silicon-I, vacancy–Te defect pair (VSi–TeSi), charge +1, spin 1/2, about Cs symmetry, nucleus: Si with 4 Si at 2.35 to 2.36 Å, 5.91 Å from the atom with the most spin, mean of 2 alike | r²SCAN on HSE06 geometries (remark: the isotropic part lacks core polarization) | ²⁹Si isotropic hyperfine coupling constant -12.4 MHz | silicon-29 dipolar hyperfine coupling constant (A∥ − A_iso)/2 -2.02 MHz